Simulation summary

| Formula | Symmetry | System | Functional | Remark | Result |
|---|---|---|---|---|---|
| Au₂Cr₃Si₆ | Immm, no. 71 | - | DFT-r2SCAN | - | net magnetic moment 0.00 μB/atom |
| CoLuO₃ | P6₃cm, no. 185 | - | r²SCAN+U | - | shear modulus 70 GPa; Young's modulus 186 GPa |
| Ti₁₂SiO₄N₁₂ | I-43m, no. 217 | - | DFT-r2SCAN | - | calculated band gap 0.00 eV |
| IrBi₆O₁₂ | R-3, no. 148 | - | DFT-r2SCAN | - | density 9.44 g/cm³; energy above competing phases 17 meV/atom; cohesive energy 4.07 eV/atom |
| ZnCdSi₂P₄ | I-4, no. 82 | - | a fit to the RPA's screening (on r²SCAN's bands) | - | inverse range of the screening 1.25 Å⁻¹ |
| NiSrO₃ | C2/m, no. 12 | - | r²SCAN+U | the magnetic order is undecided | net magnetic moment 0.00 μB/atom |
| ZrGd₂O₅ | Cmcm, no. 63 | - | DFT-r2SCAN | - | density 6.24 g/cm³; energy above competing phases 54 meV/atom; cohesive energy 7.19 eV/atom |
| Zn₇Pd₁₆Zr₆ | Fm-3m, no. 225 | (110) slab | DFT-r2SCAN | - | surface energy 1.50 J/m2 |
| In₂AuKS₄ | P-3m1, no. 164 | - | DFT-HSE06 | - | calculated least direct gap 2.50 eV; calculated band gap with spin-orbit coupling 2.36 eV |
| Ta₂N₃ | P-4m2, no. 115 | - | r²SCAN-L | - | density 12.99 g/cm³; states at Fermi level 0.21 per eV per atom |
| V₁₁Hf₉Si₁₀ | P4, no. 75 | - | DFT-r2SCAN | - | density 8.70 g/cm³; energy above competing phases 21 meV/atom; cohesive energy 5.92 eV/atom |
| W₂₄N₄₇Cl | P1, no. 1 | - | r²SCANh | - | net magnetic moment 0.00 μB/atom |